Crystal; Space group; Case; Functional; Result; experimental value
cubic Zr-Ir compound ZrIr7; Fm-3m, cubic; uniaxially strained by -2% along [110]; r2SCAN; "mass per unit volume 20.27 g/cm^3; average nearest-neighbor distance 2.705 Å; shortest center-to-vertex distance in the Zr coordination polyhedron 2.705 Å; longest Zr–X distance (X = first-shell neighbor) 2.765 Å; average transverse strain 0.480 %"; -
BaCaSeTe; P2/m; Pm order with 67% unlike pairs; HSE06; "mass per unit volume 4.605 g/cm^3; average nearest-neighbor distance 3.200 Å"; -
monoclinic S3Se3Ti2V; Cm, monoclinic; -; rev-vdW-DF2; "mass per unit volume 4.503 g/cm^3; average nearest-neighbor distance 2.442 Å; unit-cell edge length a 15.37 Å; lattice parameter b 3.354 Å; unit-cell parameter c 7.232 Å; lattice angle β of the conventional cell 108.4 deg"; -
monoclinic C6H8P2; P21/c, monoclinic; -; HSE06+D3; "mass per unit volume 1.419 g/cm^3; average nearest-neighbor distance 1.209 Å; unit-cell edge length a 4.852 Å; lattice parameter b 6.218 Å; unit-cell parameter c 11.89 Å; lattice angle β of the conventional cell 112.0 deg"; -
monoclinic C5OsSe5; C2/c, monoclinic; -; r2SCAN+rVV10; "mass per unit volume 3.814 g/cm^3; average nearest-neighbor distance 1.705 Å; unit-cell edge length a 13.72 Å; lattice parameter b 7.817 Å; unit-cell parameter c 11.48 Å; lattice angle β of the conventional cell 114.1 deg"; -
orthorhombic MoO12Te3; Pmmm, orthorhombic; -; r2SCAN; "mass per unit volume 5.235 g/cm^3; average nearest-neighbor distance 1.879 Å; unit-cell edge length a 3.762 Å; lattice parameter b 5.319 Å; unit-cell parameter c 10.63 Å; average Te-site bond length (6 nearest neighbors) 1.879 Å"; -
BAl3PSb3; R3m; -; r2SCAN; "mass per unit volume 4.028 g/cm^3; average nearest-neighbor distance 2.457 Å; unit-cell edge length a 4.137 Å; unit-cell parameter c 40.73 Å; average B-site bond length (4 nearest neighbors) 2.407 Å"; -
tetragonal yttrium manganese palladium arsenide Y2MnPd4As3; P-4m2, tetragonal; -; PBEsol; "mass per unit volume 8.212 g/cm^3; average nearest-neighbor distance 2.577 Å; unit-cell edge length a 4.024 Å; unit-cell parameter c 11.03 Å; average Pd-site bond length (first coordination sphere) 2.530 Å"; -
orthorhombic V-Pt compound VPt3; Pmmn, orthorhombic; -; r2SCAN; "mass per unit volume 18.07 g/cm^3; average nearest-neighbor distance 2.698 Å; unit-cell edge length a 4.459 Å; lattice parameter b 5.476 Å; unit-cell parameter c 4.787 Å; d_min(Pt–any atom) 2.689 Å"; -
rhombohedral barium zinc silicide BaZn2Si; R3m, rhombohedral; -; r2SCAN; "mass per unit volume 5.152 g/cm^3; average nearest-neighbor distance 2.751 Å; unit-cell edge length a 4.247 Å; unit-cell parameter c 18.33 Å; average Zn-site bond length (6 nearest neighbors) 2.630 Å"; -
BaPdSb; P63/mmc; -; r2SCAN; "mass per unit volume 6.693 g/cm^3; average nearest-neighbor distance 2.980 Å; unit-cell edge length a 4.598 Å; unit-cell parameter c 9.904 Å; average Ba-site bond length (12 nearest neighbors) 3.630 Å"; -
monoclinic S3SeTiV; Pm, monoclinic; -; r2SCAN+rVV10; "mass per unit volume 3.955 g/cm^3; average nearest-neighbor distance 2.398 Å; unit-cell edge length a 5.836 Å; lattice parameter b 3.350 Å; unit-cell parameter c 5.883 Å; lattice angle β of the conventional cell 90.42 deg"; -
LaSnTe3; P-31m; -; r2SCAN+D3(BJ); "mass per unit volume 5.515 g/cm^3; average nearest-neighbor distance 2.866 Å; unit-cell edge length a 7.720 Å; unit-cell parameter c 7.471 Å; average Sn-site bond length (4 nearest neighbors) 2.766 Å"; -
K4AuI2Cl; P2/m; -; HSE06; "mass per unit volume 3.274 g/cm^3; average nearest-neighbor distance 3.374 Å"; -
monoclinic Br2NbSe; C2, monoclinic; -; HSE06+D3; "mass per unit volume 4.917 g/cm^3; average nearest-neighbor distance 2.440 Å; unit-cell edge length a 12.77 Å; lattice parameter b 5.236 Å; unit-cell parameter c 7.001 Å; lattice angle β of the conventional cell 106.8 deg"; -
U2SbN2; P-3m1; -; PBEsol; "mass per unit volume 11.55 g/cm^3; average nearest-neighbor distance 2.406 Å; unit-cell edge length a 3.815 Å; unit-cell parameter c 7.138 Å; average Sb-site bond length (6 nearest neighbors) 3.104 Å"; U2SbN2 ((Na0.25Bi0.75)2O2Cl type, I4/mmm): density = 11.116 g/cm³ (X-ray density)